First-principles data

compound & space group & case & functional & E$_{vac}$ − E$_F$ [eV] \\
\hline
A15 GaMo$_3$(100) & - & - & r²SCAN & 4.33 \\
Nb$_5$Si$_3$B(10$\bar{1}$2) & P6$_3$/mcm & - & r²SCAN & 4.21 \\
Th2Tl & I4/mcm & (112) surface & r²SCAN & 3.40 \\
CuZrSiAs(112) & P4/nmm & - & r²SCAN & 4.41 \\
NiCo$_2$Ge$_2$(011) & Pmma & - & r²SCAN & 4.79 \\
Al$_5$Ge(151) & Cmmm & - & r²SCAN & 4.23 \\
V$_2$Ti$_2$C$_3$(001) & C2/m & - & r2SCAN+rVV10 & 3.76 \\
RhRu(001) & Pmma & - & r²SCAN & 4.93 \\